| crystal | space group | functional | bulk modulus [GPa] |
|---|---|---|---|
| Ba2ScBiO6 | P4/mmm | PBE | 114 |
| In4P2AsSb | R3m, #160 | r2SCAN+SOC | 57 |
| Bi4PO4I | C2/m, #12 | PBE+D3 | 48 |
| InGaSb2 | P3m1 | PET-OMAD-S (machine-learned potential) | 44 |